{"compound": "quartz (silicon(IV) oxide)", "space_group": "P3221", "system": "As_Si–P_Si center, charge +1, spin 1/2, about C1 symmetry, nucleus: O with 1 Si at 1.64 Å and 1 As at 1.72 Å, 1.72 Å from the atom with the most spin", "method": "hybrid DFT (HSE06)", "remark": "this charge is never the stable one", "¹⁷O principal hyperfine coupling constant (smallest in magnitude) [MHz]": -58.2, "¹⁷O A-tensor eigenvalue of intermediate magnitude [MHz]": -58.6, "¹⁷O principal hyperfine coupling constant (largest in magnitude) [MHz]": -80.5, "core-polarization contribution to the ¹⁷O isotropic hyperfine coupling constant [MHz]": 3.95}